DFT results

| Formula | Symmetry | System | Method | Result |
|---|---|---|---|---|
| Nb36O37 | Cmmm | (001) surface | DFT (r2SCAN) | surface energy 2.01 J/m² |
| ReIr3Al5 | Cmmm | - | DFT (r2SCAN) | density 12.15 g/cm³; energy above competing phases 32 meV/atom; cohesive energy 6.00 eV/atom; states at Fermi level 0.16 per eV per atom |
| CuAu-ordered Ga0.5Al0.5N | P-4m2 | - | hybrid DFT (HSE06) | calculated least direct gap 4.18 eV; calculated band gap with spin-orbit coupling 4.17 eV; density 4.76 g/cm³; energy above competing phases 19 meV/atom |
| Ti3Rh2AgAu | Cmmm | - | DFT (r2SCAN) | bulk modulus 153 GPa |
| CsPt8Si8 | P422 | - | DFT (r2SCAN) | bulk modulus 130 GPa |
| K2BaGa4Si8Te24 | P222 | - | r2SCAN+rVV10 | elongation of the equilibrium shape 2.67; flatness of the equilibrium shape 1.53; share of the equilibrium shape on its main form of face 45 %; mean surface energy of the equilibrium shape 0.22 J/m²; formation energy of a 5 nm particle -0.286 eV per atom; sphericity of the equilibrium shape 0.76 |
| Ta48AuGe15 | P1 | - | DFT (r2SCAN) | shear modulus 80 GPa; Young's modulus 214 GPa |
| K3Sr16Sm5SbAsS22 | P1 | - | r2SCAN+rVV10 | formation energy -2.31 eV per atom |